First-principles data

CuRh4Ti5 (P4/mmm)
functional: DFT (PBEsol)
remark: doubtful
DOS near EF (about ±0.2 eV): 1.135 states/eV per atom

Ba2SrInC (P4/mmm), keeping the Ba2SrInO lattice
functional: MS2
DOS near EF (about ±0.2 eV): 1.613 states/eV per atom

TiNb2 (Cmcm)
functional: BLYP
DOS near EF (about ±0.2 eV): 1.578 states/eV per atom

Mg2La (Fd-3m), keeping the Mg2Y lattice
functional: DFT (PBEsol)
remark: doubtful
DOS near EF (about ±0.2 eV): 0.866 states/eV per atom

Ta4NbW (C2/m), under biaxial strain of -1.6% in the (010) plane
functional: optB86b-vdW
DOS near EF (about ±0.2 eV): 1.139 states/eV per atom

Sc2SbSe (P-6m2)
functional: rSCAN
DOS near EF (about ±0.2 eV): 0.455 states/eV per atom
average band velocity magnitude at EF: 4.378 10⁵ m/s

Mg3Zr (P-6m2)
functional: HSE06 hybrid DFT
DOS near EF (about ±0.2 eV): 0.517 states/eV per atom
average band velocity magnitude at EF: 4.441 10⁵ m/s

NiCuAl (Cmcm), under biaxial strain of +1.2% in the (010) plane
functional: HSE06 hybrid DFT
DOS near EF (about ±0.2 eV): 0.216 states/eV per atom
elastic strain energy: 2.926 meV per atom
mean biaxial stress (tension positive): 3.294 GPa

ScZrW4 (F-43m)
functional: DFT-LDA
DOS near EF (about ±0.2 eV): 0.646 states/eV per atom

Ga2SbSe4 (I4/m), on the lattice of Ga2SbS4
functional: SCAN
DOS near EF (about ±0.2 eV): 0.541 states/eV per atom

Cu3Zn2Sb (P-3m1)
functional: OFR2
DOS near EF (about ±0.2 eV): 0.318 states/eV per atom

ordered Sr0.5Ca0.5PtGa2 (Amm2)
functional: OFR2
DOS near EF (about ±0.2 eV): 0.427 states/eV per atom